Computed values

1. initially bare Si(100), with buckled dimers (p(2×2)), after adsorbing 8.5 F per nm², 1.18 nm² cell: rev-vdW-DF2//r2SCAN+rVV10 (remark: a rebuilt layer, which a real surface needn't reach; r2SCAN+rVV10 missed its lab check on level shifts) shift of the vacuum level from the unmodified surface, relative to the potential deep in the slab 1.25 eV
2. aminated (001) surface of monoclinic HfO2, bearing bridging NH2 and OH at 3.8 and 3.8 nm⁻², respectively, after adsorbing 1.9 HCl per nm², surface unit cell of 1.05 nm²: r2SCAN+rVV10 (remark: a rebuilt layer, which a real surface needn't reach; the starting surface has a lower form) shift of the vacuum level from the unmodified surface, relative to the potential deep in the slab -0.61 eV